First-principles data

| Crystal | Symmetry | Case | Method | Result |
|---|---|---|---|---|
| bct indium | - | under biaxial strain of -1.5% in the (100) plane | DFT-HSE06 | electronic density of states near the Fermi level (within about 0.2 eV) 0.371 states/eV per atom; ⟨vF⟩ 17.73 10⁵ m/s |
| CaCd2GaAl | C2 | - | PET-OMat-S (machine-learned potential) | maximum phonon frequency at Γ (simulation cell) 250.7 1/cm |
| YBC | P-6m2 | - | vdW-DF-cx | calculated bandgap energy 0.0 eV |
| scandium disilicide | Cmcm | - | SG4 | electronic density of states near the Fermi level (within about 0.2 eV) 0.358 states/eV per atom |